Simulation summary

| Compound | Space group | Case | Theory | Remark | Result | measured |
|---|---|---|---|---|---|---|
| In2Te2BrI | Cm, #8 | - | HSE06+D3 | - | calculated energy band gap 2.0 eV | - |
| Ag5Pt | P-6m2, #187 | - | r2SCAN | - | mass per unit volume 12.10 g/cm^3; average nearest-neighbor distance ⟨dNN⟩ 2.852 angstrom; unit-cell edge length a 2.852 angstrom; c-axis lattice parameter 14.31 angstrom; minimum pair distance r_min around Pt sites 2.852 angstrom | - |
| Tl2CsI3 | P-3m1, #164 | - | LDA | - | compression modulus 23 GPa | - |
| Pb6SiO8 | F-43m | on the lattice of Sn6SiO8 | PBEsol | - | strong-absorption onset (α = 10 μm⁻¹) 2.881 eV; R(589 nm) 22.51 %; n at 589 nm 2.805; absorption index k at 589 nm 0.007; n at 193 nm 1.546; absorption index k at 193 nm 1.422 | - |
| VCuAg2Te4 | P-42m, #111 | - | PBEsol | - | harmonic average of the effective mass of holes over crystal directions 0.492 m_0; Hill-averaged shear modulus GH 11.69 GPa; VRH Young's modulus 30.37 GPa; elastic tensor component C11 44.26 GPa; elastic tensor component C12 14.14 GPa; elastic tensor component C13 15.60 GPa | - |
| Ge5Si3C2 | R3m | - | PBEsol | - | electronic density of states near the Fermi level (within about 0.2 eV) 0.136 states/eV per atom | - |
| nickel tungstate | P2/c, #13 | (100) biaxial strain, ε = +3% | PBEsol | not the ground state | net spin moment 0.3 μB/atom | - |
| Ca4SeTe3 | Cmmm | - | SevenNet-l3i5 (machine-learned potential) | without LO-TO splitting | highest Γ-point phonon frequency 222 cm⁻¹ | - |
| Al7P2As3Sb2 | R3m, #160 | (10-10) biaxial strain, ε = -1.5% | r2SCAN | - | volume per atom 23 Å³ per atom | - |
| AlGa7Te8 | P3m1, #156 | - | HSE06+D3(BJ) | - | E_f -0.4 eV per atom | - |
| SnIrMn2 | F-43m, #216 | - | r2SCAN | not the ground state | E_f -0.2 eV per atom | - |
| strontium peroxide | Cmcm, #63 | -1% uniaxial strain parallel to [100] | r2SCAN | - | unit-cell edge length a 5.098 angstrom; lattice parameter b 8.332 angstrom; c-axis lattice parameter 4.894 angstrom; mass per unit volume 3.822 g/cm^3; average nearest-neighbor distance ⟨dNN⟩ 1.832 angstrom; minimum first-shell distance around O 1.497 angstrom | unstrained SrO2 (tetragonal, I4/mmm): density = 4.78 g/cm³ (298 K) |
| ZrHfSe2Te2 | Cm, #8 | - | r2SCAN+D3(BJ)-ATM | - | electronic density of states near the Fermi level (within about 0.2 eV) 0.096 states/eV per atom | - |
| ThLi2GeSe4 | P2/m, #10 | - | PET-MAD-S 1.6 (machine-learned potential) | - | E_f -1.3 eV per atom | - |
| Cd3Zn2SSe4 | Imm2, #44 | - | Stillinger-Weber (force field) | without LO-TO splitting | highest Γ-point phonon frequency 365 cm⁻¹ | - |
| NiCu2Zn | P4/mmm | - | HISS | - | electronic density of states near the Fermi level (within about 0.2 eV) 0.212 states/eV per atom; Fermi velocity averaged over the Fermi surface 9.072 10⁵ m/s | - |